NpGa2 (P6/mmm), (10-10) face, outermost layer Ga, subsurface Np by r2SCAN → μ_loc (topmost Np atoms) 3.97 μB
GdMoO4 (I4_1/amd), (110) face, outermost layer half a plane of O, subsurface half a plane of GdMo, half a plane of O and 2 O by r2SCAN+U → μ_loc (topmost Gd atoms) 6.85 μB, μ_loc (topmost Mo atoms) 0.41 μB
Sc2Sb (P4/nmm), (001) surface, ending in Sc over Sb by r2SCAN → μ_loc (topmost Sc atoms) 0.20 μB
Cu3Au-type MnZn3, (111) face, outermost layer MnZn3, subsurface MnZn3 by r2SCAN → μ_loc (topmost Mn atoms) 4.00 μB
Tl2CeP2S7 (P2_1/c), (001) face, outermost layer S, subsurface S and Tl by r2SCAN+rVV10 → μ_loc (topmost Ce atoms) 0.99 μB
LaCoZn2 (Cmcm), (100) face, outermost layer LaCoZn2, subsurface LaCoZn2 by r2SCAN → μ_loc (topmost Co atoms) 0.86 μB
CaCr(PO4)2 (C2/m), (001) face, outermost layer half a plane of Ca, subsurface O by r2SCAN → μ_loc (topmost Cr atoms) 1.69 μB
NaPr2OsO6 (P2_1/c), (001) face, outermost layer half a plane of Pr, subsurface O by r2SCAN (remark: 4f moments left out) → μ_loc (topmost Os atoms) 1.31 μB
MnAlGe (Pnma), (013) face, outermost layer MnAlGe, subsurface MnAlGe by r2SCAN → μ_loc (topmost Mn atoms) 3.60 μB
Ba2GdCl7 (P2_1/c), (001) face, outermost layer Cl, subsurface Ba, Cl and Cl by r2SCAN+rVV10 → μ_loc (topmost Gd atoms) 6.95 μB
MnSb2F12 (P-1), (011) face, outermost layer F, subsurface F and F by r2SCAN+U+rVV10 → μ_loc (topmost Mn atoms) 4.23 μB
FeAlF6 (R-3), (11-20) face, outermost layer F, subsurface F, F and FeAl by r2SCAN+U → μ_loc (topmost Fe atoms) 3.85 μB
BaFeN2 (Cmce), (130) face, outermost layer Ba, subsurface N, Fe, N and Ba by r2SCAN (remark: The ionisation energy lies outside the usual range, so it may be wrong) → μ_loc (topmost Fe atoms) 1.63 μB
Cr3Al (Pm-3n), (111) face, outermost layer half a plane of Al, subsurface 3 Cr by r2SCAN → μ_loc (topmost Cr atoms) 3.50 μB
Ca2MnAl2Si3O12(OH) (P2_1/m), (001) face, outermost layer half a plane of Al, subsurface CaO by r2SCAN+U → μ_loc (topmost Mn atoms) 3.29 μB
UFe3B2 (P6/mmm), (0001) surface, ending in half a plane of Fe over UB2 by r2SCAN → μ_loc (topmost U atoms) 1.24 μB